First-principles data

According to r²SCAN, Sr<sub>2</sub>Mn<sub>2</sub>PdSb<sub>4</sub> (P4mm) has a largest atomic moment of 4.14 μB, a magnetisation of 0.00 T, a size of the spin polarisation at Fermi level of 0.0 % and a lead of parallel spins over the best other order of -235.9 meV per magnetic atom.
At the r²SCAN level, Ag2ScVS4 (Pmma) shows a largest atomic moment of 1.71 μB, a magnetisation of 0.00 T and a lead of parallel spins over the best other order of -4 meV per magnetic atom.
At the GGA-PBE level, LuCo<sub>4</sub>B (P6/mmm) shows a calculated band gap of 0.00 eV.
At the GGA-PBE level, A-site-ordered perovskite CaCu<sub>3</sub>Mn<sub>4</sub>O<sub>12</sub> shows a formation energy of -1.49 eV per atom.
At the r²SCAN+U level, KPbFe2O3F3 (R32) shows a formation energy of -2.15 eV per atom.
According to HSE, ZnZrN2 (P63mc) has a calculated band gap of 2.99 eV.
According to r²SCAN+rVV10, Rb<sub>2</sub>MnBr<sub>4</sub> (I4/mmm) has a density of 3.85 g/cm³, an energy above competing phases of 6 meV/atom and a cohesive energy of 3.26 eV/atom.
According to r²SCAN+rVV10, monoclinic disilver telluride has a shear modulus of 17 GPa and a Young's modulus of 47 GPa.
At the GGA-PBE level, La<sub>2</sub>MgHfO<sub>6</sub> (P2<sub>1</sub>/c) shows a calculated least direct gap of 4.40 eV.
At the r²SCAN+U+rVV10 level, Cs2FeAuCl6 (I4/mmm) shows a largest atomic moment of 3.91 μB, a magnetisation of 0.00 T and a lead of parallel spins over the best other order of -117 meV per magnetic atom.
According to r²SCAN+D4, AlCl3 (P21/c) has a formation energy of -1.77 eV per atom. In experiments on AlCl3 (C2/m), the formation enthalpy is -166.2 kcal/mol (298 K).
At the r²SCAN level, LuRuGe (P-62m) shows a density of 11.14 g/cm³, an energy above competing phases of -57 meV/atom, a cohesive energy of 5.63 eV/atom and a states at Fermi level of 0.27 per eV per atom.